## B2 CuZn, dilute Si impurity
r2SCAN results
remark: it replaces Zn; with a chemical potential of -0.18 eV for the replaced atom
solution enthalpy referenced to the pure solute element: 0.13 eV

## orthorhombic nickel monosilicide in Pnma, No. 62, dilute B substitutional on Si (B_Si)
r2SCAN results
remark: with a chemical potential of -0.31 eV for the replaced atom
solution enthalpy referenced to the pure solute element: 1.05 eV